compound	symmetry	case	theory	remark	result
Ti₆NbBi	Amm2	antimony incorporated on the bismuth sublattice, sublattice concentration 1/4	r2SCAN	-	average DOS within approximately ±0.4 eV of the Fermi level 1.132 states/eV per atom
PdNi₂Sn	P4/mmm	-	r2SCAN	doubtful: the average over energy may be far from the value at the Fermi level itself, and can even change the other way	average DOS within approximately ±0.4 eV of the Fermi level 0.722 states/eV per atom
4Hb-TaS₂	-	antimony incorporated on the sulfur sublattice (site 1 of 2), sublattice concentration 1/24	optB88-vdW	-	average DOS within approximately ±0.4 eV of the Fermi level 0.534 states/eV per atom
Rh₂NiAl	P4/mmm	-	AM05	-	average DOS within approximately ±0.4 eV of the Fermi level 1.078 states/eV per atom
La₃RhAg₂In₃	P31m	-	WC	-	average DOS within approximately ±0.4 eV of the Fermi level 0.897 states/eV per atom
CaTi₂IrO₈	Cmmm	neutral iridium antisite on the titanium site, calculated in a cell of 24 atoms	r2SCAN	-	average DOS within approximately ±0.4 eV of the Fermi level 0.394 states/eV per atom
MgLa₂Zn₄In₃	C222	-	optB88-vdW	-	average DOS within approximately ±0.4 eV of the Fermi level 0.414 states/eV per atom
Fe₂RuCo₅Ni₂	Cm	-	BEEF-vdW	-	average DOS within approximately ±0.4 eV of the Fermi level 1.184 states/eV per atom; spin polarization P close to the Fermi level -30.34 %; largest atomic spin magnetic moment 2.449 Bohr magnetons
Sn₃WSe₈	P3̄m1	-	r2SCAN+rVV10	-	average DOS within approximately ±0.4 eV of the Fermi level 0.415 states/eV per atom
Au12AgZn3	P4/mmm	neutral Au vacancy (site 3 of 5), 32-atom cell	PBEsol	-	average DOS within approximately ±0.4 eV of the Fermi level 0.296 states/eV per atom
Ti₂CoZn	P4/mmm	-	r2SCAN	-	average DOS within approximately ±0.4 eV of the Fermi level 1.000 states/eV per atom
SrLa2Ag6	P6/mmm	-	AM05	-	average DOS within approximately ±0.4 eV of the Fermi level 0.673 states/eV per atom
TiNbSi	P31m	-	HSE06	-	average DOS within approximately ±0.4 eV of the Fermi level 0.527 states/eV per atom
Ti₄MnIr	P4/mmm	silver incorporated on the iridium sublattice, sublattice concentration 1/4	r2SCAN+rVV10	-	average DOS within approximately ±0.4 eV of the Fermi level 1.019 states/eV per atom; spin polarization P close to the Fermi level -25.28 %; largest atomic spin magnetic moment 1.586 Bohr magnetons
VAu₄	Fmmm	neutral interstitial hydrogen atom, calculated in a cell of 30 atoms	r2SCAN	-	average DOS within approximately ±0.4 eV of the Fermi level 0.423 states/eV per atom; spin polarization P close to the Fermi level -0.48 %; total spin moment ms of the cell 0.121 Bohr magnetons; largest atomic spin magnetic moment 2.074 Bohr magnetons
ZrNb₃V₈	P3m1	tantalum incorporated on the vanadium sublattice (site 2 of 4), sublattice concentration 1/24	HSE06	-	average DOS within approximately ±0.4 eV of the Fermi level 0.882 states/eV per atom
MgAu₁₄Al	P4/mmm	-	r2SCAN+SOC	-	average DOS within approximately ±0.4 eV of the Fermi level 0.313 states/eV per atom
Ta7W5	Cmmm	neutral Ta-on-W antisite (next to 8 Ta), 24-atom cell	AM05	-	average DOS within approximately ±0.4 eV of the Fermi level 0.874 states/eV per atom
Ti3AlC	Cmcm	neutral Al vacancy, 30-atom cell	PBEsol	-	average DOS within approximately ±0.4 eV of the Fermi level 0.766 states/eV per atom
TaB	Cmcm	-	SCAN	-	average DOS within approximately ±0.4 eV of the Fermi level 0.200 states/eV per atom
TaWMo₄Al₂	R3̄m	neutral vacancy on the aluminum sublattice, calculated in a cell of 32 atoms	HSE06	-	average DOS within approximately ±0.4 eV of the Fermi level 0.442 states/eV per atom
ScZr4In	C2/m	Hf substituting for Sc, 1 in 6	PBEsol	-	average DOS within approximately ±0.4 eV of the Fermi level 1.178 states/eV per atom
MgSc₁₄Hf	P4/mmm	neutral vacancy on the scandium sublattice (site 1 of 5), calculated in a cell of 32 atoms	HSE06	-	average DOS within approximately ±0.4 eV of the Fermi level 1.206 states/eV per atom
ZrPd₉Sb₂	P4/mmm	neutral vacancy on the palladium sublattice (site 1 of 4), calculated in a cell of 24 atoms	rVV10	-	average DOS within approximately ±0.4 eV of the Fermi level 0.494 states/eV per atom
CuGe₃As₄	Pmn2₁	antimony incorporated on the arsenic sublattice (site 1 of 3), sublattice concentration 1/16	HSE06	-	average DOS within approximately ±0.4 eV of the Fermi level 0.146 states/eV per atom
L12 TiAl₃	Pm3̄m	tin incorporated on the aluminum sublattice, sublattice concentration 1/24	HSE06	-	average DOS within approximately ±0.4 eV of the Fermi level 0.460 states/eV per atom
Sr2PdNi3Sn4	P-4m2	neutral Sn vacancy (site 2 of 3), 30-atom cell	r2SCAN+rVV10	-	average DOS within approximately ±0.4 eV of the Fermi level 0.655 states/eV per atom
La2Rh4GaAs3	C222	Pt substituting for Rh (site 2 of 3), 1 in 12	r2SCAN+SOC	-	average DOS within approximately ±0.4 eV of the Fermi level 0.632 states/eV per atom
Mo4Al3	I4/mmm	-	HSE06	-	average DOS within approximately ±0.4 eV of the Fermi level 0.372 states/eV per atom
GdCoC	P42/mmc	-	MVS	-	average DOS within approximately ±0.4 eV of the Fermi level 0.531 states/eV per atom; spin polarization P close to the Fermi level -36.72 %; largest atomic spin magnetic moment 6.744 Bohr magnetons
L10 VIr	P4/mmm	molybdenum incorporated on the iridium sublattice, sublattice concentration 1/16	HSE06	-	average DOS within approximately ±0.4 eV of the Fermi level 0.521 states/eV per atom
ordered CaMg₀.₅Zn₁.₅	P6₃/mmc	neutral zinc antisite on the calcium site, calculated in a cell of 36 atoms	HSE06	-	average DOS within approximately ±0.4 eV of the Fermi level 0.427 states/eV per atom